Simulation summary

crystal, case, functional, remark, out-of-plane IR intensity per cell [km/mol]
α-quartz SiO2(0001) slab with geminal silanols at 9.7 per nm², "band of the Si-O stretch of OH bonded to Si (2 modes per cell) at the reacting site before the step O-H* + HfCl4 → O-HfCl3* + HCl, simulation cell of 1.4 nm²", GGA-PBEsol, not checked against measurements, 98